DFT results

Substitutional lead on the aluminum site (Pb_Al) in Ni3ZnAl2 in #123 (site fraction 1/8) was studied in DFT (r2SCAN), where its energy of substitution equals 3.16 eV. Within DFT (r2SCAN), Co substituting for Pd (10-fold site) in Ca2Pd6Sb in C2/m (1 in 24) is found to have an energy of substitution of 1.12 eV. Within WC, substitutional antimony on the selenium site (Sb_Se) in LiInSe2 in #141 (site fraction 1/16) (remark: doubtful: it includes the strain energy of another functional's geometry) is found to have an energy of substitution of 2.12 eV. Within MACE-MPA-0 (machine-learned potential), substitutional nickel on the platinum site (Ni_Pt) in Zr3Pt2AuAl3 in #157 (site fraction 1/6) (remark: doubtful: it relaxed to a cell whose proportions differ from the given one's by over 8%) is found to have an energy of substitution of 1.34 eV. Fe substituting for Ru in Ta2W2Ru in I4/mmm (1 in 5) was studied in PET-OMat-S (machine-learned potential), where its energy of substitution equals 0.57 eV. Within MACE-MPA-0 (machine-learned potential), substitutional ruthenium on the cobalt site (Ru_Co) in Hf2MnCo3 in #166 (site fraction 1/12) is found to have an energy of substitution of -0.05 eV. Be substituting for Ge (site 2 of 2) in Ge3N4 in P31c (1 in 12) was studied in DFT (r2SCAN), where its energy of substitution equals 1.54 eV. Substitutional phosphorus on the silicon site (P_Si) (site 5 of 5) in Sn5Ge2Si5 in #156 (site fraction 1/15) was studied in DFT (LDA), where its energy of substitution equals 0.36 eV. Substitutional indium on the tin site (In_Sn) in HfSnTe4 in #156 (site fraction 1/4) was studied in DFT (LDA), where its energy of substitution equals -0.12 eV. Within DFT-PBEsol, substitutional iodine on the selenium site (I_Se) (next to 4 Mg) in ordered Mg0.4Hg0.2Zn0.4Se in #119 (site fraction 1/25) is found to have an energy of substitution of 1.31 eV. Substitutional tellurium on the bismuth site (Te_Bi) in Fr3Bi in #225 (site fraction 1/8) was studied in DFT-PBEsol, where its energy of substitution equals -1.07 eV. Within hybrid DFT (HSE06), substitutional chromium on the silicon site (Cr_Si) in ZrSiO4 in #141 (site fraction 1/8) is found to have an energy of substitution of 3.77 eV. Substitutional silicon on the bismuth site (Si_Bi) in In3Bi3Se8 in #166 (site fraction 1/6) was studied in BEEF-vdW (remark: doubtful: it includes the strain energy of another functional's geometry), where its energy of substitution equals 1.09 eV. Within DFT (LDA), substitutional iron on the germanium site (Fe_Ge) in Ba2GeSe4 in #11 (site fraction 1/4) (remark: doubtful: it includes the strain energy of another functional's geometry) is found to have an energy of substitution of 1.02 eV. Within SevenNet-0 (machine-learned potential), substitutional tantalum on the scandium site (Ta_Sc) in Sc2MoSi2 in #127 (site fraction 1/12) is found to have an energy of substitution of -0.02 eV. Substitutional chromium on the zinc site (Cr_Zn) in stannite-type Cu2ZnGeTe4 (site fraction 1/4) was studied in DFT-PBEsol, where its energy of substitution equals 1.42 eV. Within MS-B86bl, As substituting for Nb in A15 Nb3Sn in Pm-3n (1 in 24) (remark: doubtful: it includes the strain energy of another functional's geometry) is found to have an energy of substitution of 0.02 eV. Within PET-MAD-S 1.6 (machine-learned potential), substitutional bismuth on the antimony site (Bi_Sb) (4-fold site) in Y2Ni4GeSb3 in #115 (site fraction 1/12) is found to have an energy of substitution of 1.06 eV. Substitutional tin on the arsenic site (Sn_As) in Sb2AsS2 in #12 (site fraction 1/6) was studied in MACE-MPA-0+D3(BJ) (machine-learned potential), where its energy of substitution equals 0.11 eV. Substitutional boron on the carbon site (B_C) in TaMoCN in #164 (site fraction 1/8) was studied in BLYP (remark: doubtful: it includes the strain energy of another functional's geometry), where its energy of substitution equals 0.49 eV. Substitutional bismuth on the silicon site (Bi_Si) in tetragonal YSi2 (site fraction 1/20) was studied in hybrid DFT (HSE06) (remark: doubtful: it includes the strain energy of another functional's geometry), where its energy of substitution equals 1.62 eV. Within DFT (LDA), Pb substituting for Ga (site 1 of 5) in In3Ga5P2As6 in P1 (1 in 10) (remark: doubtful: it includes the strain energy of another functional's geometry) is found to have an energy of substitution of 1.43 eV. Within DFT-PBEsol, Ga substituting for Zn in AgCuZnGeTe4 in I-4 (1 in 5) is found to have an energy of substitution of 0.28 eV. Ga substituting for Sn in ZrSnS2Se2 in P-1 (1 in 4) was studied in MACE-MPA-0+D3(BJ) (machine-learned potential), where its energy of substitution equals 0.34 eV. Substitutional titanium on the arsenic site (Ti_As) in Ag3AsO4 in #218 (site fraction 1/4) was studied in MS-PBEl, where its energy of substitution equals -3.80 eV. Within PET-OMat-S (machine-learned potential), substitutional barium on the hafnium site (Ba_Hf) (12-fold site) in Hf5Te4 in #87 (site fraction 1/15) is found to have an energy of substitution of 2.91 eV. Substitutional sodium on the hafnium site (Na_Hf) in rock-salt HfC in #225 (site fraction 1/16) was studied in rev-vdW-DF2 (remark: doubtful: it includes the strain energy of another functional's geometry), where its energy of substitution equals 7.18 eV. Within DFT-PBEsol, Al substituting for Sn in PdAu6Sn in P-6m2 (1 in 6) is found to have an energy of substitution of -0.77 eV. Within hybrid DFT (HSE06), Nb substituting for Ti (3-fold site) in TiO in P-62m (1 in 18) is found to have an energy of substitution of 1.79 eV. Within hybrid DFT (HSE06), Ti substituting for Ta in TaNb5As2P4 in P1 (1 in 4) is found to have an energy of substitution of -0.22 eV. Substitutional tin on the silicon site (Sn_Si) in Ta2Si in #140 (site fraction 1/8) was studied in DFT-PBEsol, where its energy of substitution equals 3.01 eV. Substitutional gold on the nickel site (Au_Ni) in CoNi2Ga6 in #164 (site fraction 1/8) was studied in MS1 (remark: doubtful: it includes the strain energy of another functional's geometry), where its energy of substitution equals 0.16 eV.